| Formula | Symmetry | Case | Theory | Remark | Result |
|---|---|---|---|---|---|
| CaFeNiAs2 | I-4m2 | Ca 2p core level, reference: calcium, in space group 225 | r²SCAN | - | binding energy from the Fermi level 345.93 eV; binding energy shift -0.27 eV; initial state part of the shift -0.69 eV; screening part of the shift 0.42 eV |
| L12 Pd3Sn | - | Sn 3d core level, reference: white tin, in space group 141 | r²SCAN | - | binding energy from the Fermi level 485.16 eV; binding energy shift 0.26 eV; initial state part of the shift -0.13 eV; screening part of the shift 0.39 eV |
| Ba4NiRh2Zn | P-6m2, #187 | Rh 3d core level, reference: rhodium, in space group 225 | r²SCAN | - | binding energy from the Fermi level 306.35 eV; binding energy shift -0.85 eV; initial state part of the shift -1.19 eV; screening part of the shift 0.34 eV |
| SSb | P-3m1, #164 | Sb 3d core level, reference: antimony, in space group 166 | r²SCAN | - | binding energy from the Fermi level 528.84 eV; binding energy shift 0.64 eV; initial state part of the shift 0.23 eV; screening part of the shift 0.41 eV |
| Ni7PdSi8 | P-1, #2 | Si 2p core level, reference: silicon, in space group 227 | r²SCAN | - | binding energy from the Fermi level 99.39 eV; binding energy shift 0.60 eV; initial state part of the shift 0.98 eV; screening part of the shift -0.38 eV |
| N2NbTi | P4/mmm, #123 | Ti 2p core level, reference: titanium, in space group 194 | r²SCAN | - | binding energy from the Fermi level 454.74 eV; binding energy shift 0.94 eV; initial state part of the shift 1.17 eV; screening part of the shift -0.23 eV |
| Y7Au2Te2 | Imm2 | Au 4f core level, reference: gold, in space group 225 | r²SCAN | - | binding energy from the Fermi level 84.92 eV; binding energy shift 0.92 eV; initial state part of the shift 1.08 eV; screening part of the shift -0.16 eV |
| Au2Nb | P6/mmm, #191 | Nb 3d core level, reference: niobium, in space group 229 | r²SCAN | - | binding energy from the Fermi level 203.76 eV; binding energy shift 1.46 eV; initial state part of the shift 1.74 eV; screening part of the shift -0.28 eV |
| SrPdPtSi2 | I-4m2 | Pt 4f core level, reference: platinum, in space group 225 | r²SCAN | - | binding energy from the Fermi level 72.07 eV; binding energy shift 1.00 eV; initial state part of the shift 0.45 eV; screening part of the shift 0.55 eV |
| G-phase Al16Co7Zr6 | - | Co 2p core level, reference: CoTe2, in space group 164 | r²SCAN | - | binding energy from the Fermi level 778.07 eV; binding energy shift 0.01 eV; initial state part of the shift 0.32 eV; screening part of the shift -0.31 eV |
| Cu2HgSnTe4 | I-42m | Hg 4f core level, reference: mercury, in space group 166 | r²SCAN | - | binding energy from the Fermi level 100.46 eV; binding energy shift 0.56 eV; initial state part of the shift 0.08 eV; screening part of the shift 0.48 eV |
| Ge3Ta5 | I4/mcm, #140 | Ta 4f core level, reference: tantalum, in space group 229 | r²SCAN | - | binding energy from the Fermi level 23.01 eV; binding energy shift 1.41 eV; initial state part of the shift 1.35 eV; screening part of the shift 0.05 eV |
| VSb2 (vanadium diantimonide) | I4/mcm, #140 | V 2p core level, reference: vanadium, in space group 229 | r²SCAN | - | binding energy from the Fermi level 512.96 eV; binding energy shift 0.86 eV; initial state part of the shift 0.44 eV; screening part of the shift 0.41 eV |
| Al21Pt8 | I41/a, #88 | Al 2p core level, reference: aluminium, in space group 225 | r²SCAN | - | binding energy from the Fermi level 73.10 eV; binding energy shift 0.40 eV; initial state part of the shift 0.17 eV; screening part of the shift 0.23 eV |
| Pd2Ti | I4/mmm, #139 | Ti 2p core level, reference: titanium, in space group 194 | r²SCAN | - | binding energy from the Fermi level 454.44 eV; binding energy shift 0.64 eV; initial state part of the shift 0.69 eV; screening part of the shift -0.05 eV |
| AlB2-type scandium diboride | - | B 1s core level, reference: ZrB2, in space group 191 | r²SCAN | - | binding energy from the Fermi level 186.56 eV; binding energy shift -1.34 eV; initial state part of the shift -1.24 eV; screening part of the shift -0.11 eV |
| L12 NbRu3 | Pm-3m, #221 | Nb 3d core level, reference: niobium, in space group 229 | r²SCAN | - | binding energy from the Fermi level 203.21 eV; binding energy shift 0.91 eV; initial state part of the shift 0.75 eV; screening part of the shift 0.16 eV |
| layered perovskite distrontium iridium tetroxide | - | Sr 3d core level, reference: strontium, in space group 225 | r²SCAN | - | binding energy from the Fermi level 132.33 eV; binding energy shift -1.87 eV; initial state part of the shift -2.97 eV; screening part of the shift 1.10 eV |
| Al9Co2 | P21/c, #14 | Co 2p3/2 core level | HSE | - | binding energy from the Fermi level 776.43 eV |
| CaMn3O12V4 | C2/m, #12 | Ca 2p3/2 core level | r2SCAN+U | The crystal has few states at the Fermi level, so the lifted electron may raise that level in the supercell, and the energy with it. In r2SCAN such crystals' lines lay up to 0.8 eV above those with the electron taken out | binding energy from the Fermi level 348.08 eV |
| NbO (niobium(II) oxide) | Pm-3m, #221 | O 1s core level | HSE | - | binding energy from the Fermi level 531.14 eV |
| CoNiSi4 | P4/mmm, #123 | Co 2p core level, reference: CoTe2, in space group 164 | r²SCAN | - | binding energy from the Fermi level 779.01 eV; binding energy shift 0.95 eV; initial state part of the shift 0.70 eV; screening part of the shift 0.25 eV |
| ZrW2 | Fd-3m | Zr 3d5/2 core level | HSE | - | binding energy from the Fermi level 177.83 eV |
| NbTe2 (niobium(IV) telluride) | R3m, #160 | Te 3d core level, reference: NiTe2, in space group 164 | r²SCAN | - | binding energy from the Fermi level 572.06 eV; binding energy shift -0.56 eV; initial state part of the shift -1.03 eV; screening part of the shift 0.47 eV |